Relaxed structures from a DFT study of the aqueous cleavage of the Si-O bond of SiH2(GeH3)-OH (a cluster model of SiGe) by water (helped by H3PO4); 3 further explicit waters

They can include metastable forms and fragments. Learned potentials proposed many of the starting structures.

The reactants' complex (1 Ge, 17 H, 9 O, 1 P and 1 Si atoms, singlet), relaxed in B3LYP-D4 in a continuum of water:
29
pbc="F F F"
Ge -0.648 -1.982 -2.128
Si -0.997 0.216 -3.006
O -0.567 1.378 -1.882
O 0.986 -2.709 1.341
O -1.059 0.043 2.839
P -0.341 0.749 1.652
O 0.04 2.132 2.283
O -1.466 0.991 0.573
O 0.829 0.012 1.079
O -1.421 -2.472 2.552
O 1.916 1.473 -0.929
O 1.464 3.624 0.721
H -1.472 -2.198 -0.844
H -1.071 -3.051 -3.159
H 0.84 -2.208 -1.79
H -0.213 0.414 -4.253
H -2.433 0.45 -3.289
H 0.404 1.453 -1.66
H 0.939 -3.099 0.455
H 0.994 -1.733 1.187
H -1.237 -0.968 2.739
H 0.583 2.752 1.677
H -1.142 1.169 -0.363
H -1.434 -2.937 3.403
H -0.56 -2.72 2.121
H 2.704 1.145 -1.388
H 1.7 0.82 -0.216
H 0.929 4.286 0.257
H 1.732 2.973 0.029

The products' complex (1 Ge, 17 H, 9 O, 1 P and 1 Si atoms, singlet), relaxed in B3LYP-D4 in a continuum of water:
29
pbc="F F F"
Ge -0.153 -2.42 -1.491
Si 0.469 -3.257 0.663
O 2.571 0.949 -0.951
O -0.972 1.467 -2.433
O -0.219 2.817 0.856
P -0.53 1.291 1.054
O 0.701 0.437 0.983
O -1.616 0.864 0.003
O -1.249 1.257 2.433
O 0.485 -2.059 1.816
O -1.502 -1.092 3.423
O 1.026 3.099 -1.432
H -0.087 -3.566 -2.525
H -1.588 -1.859 -1.494
H 0.805 -1.306 -1.957
H 1.811 -3.895 0.573
H -0.493 -4.287 1.13
H 2.454 0.284 -1.647
H -0.289 2.156 -2.263
H -1.692 1.925 -2.894
H 0.275 3.028 -0.003
H 1.936 0.682 -0.243
H -1.388 1.053 -0.974
H -0.843 -1.599 2.886
H 0.641 -1.124 1.501
H -1.38 0.321 2.845
H -2.365 -1.481 3.21
H 1.466 3.916 -1.713
H 1.727 2.396 -1.356

An intermediate (1 Ge, 17 H, 9 O, 1 P and 1 Si atoms, singlet), relaxed in B3LYP-D4 in a continuum of water:
29
pbc="F F F"
Ge 0.068 -0.338 2.098
Si -1.036 -1.566 0.365
O -2.157 -0.265 -0.307
O 0.235 -3.206 0.85
O 0.206 3.292 -2.546
P -0.349 2.403 -1.323
O 0.943 1.903 -0.533
O -1.03 1.233 -1.993
O -1.15 3.244 -0.376
O -3.003 1.805 1.02
O 2.077 -0.315 -1.56
O 2.67 -2.552 0.031
H -0.06 -1.138 3.415
H -0.523 1.064 2.332
H 1.572 -0.192 1.798
H -2.125 -2.468 0.78
H -0.41 -1.756 -0.954
H -2.564 0.433 0.311
H 0.244 -3.51 1.773
H 1.19 -3.014 0.6
H 0.638 4.117 -2.269
H 1.392 1.107 -0.933
H -1.718 0.312 -1.055
H -2.719 1.777 1.947
H -2.346 2.401 0.57
H 2.815 -0.096 -2.153
H 1.387 -0.672 -2.145
H 3.232 -2.263 0.767
H 2.52 -1.74 -0.507
